## densified amorphous SiO2, one CH4 molecule, at one cell's bottleneck, in a ring of 7 Si and 7 O atoms, centred 1.84 Å from the nearest atom of the undisturbed glass, closest contact H to O 1.99 Å
r2SCAN+rVV10 results
remark: the glass is a bond-switching model
length of the hop over the barrier: 5.0 Å
largest net move of an atom of the glass in the hop over the barrier: 0.4 Å
barrier of that single hop from its shallower side (at coarser settings): 2.25 eV
barrier of that single hop from its deeper side (at coarser settings): 2.88 eV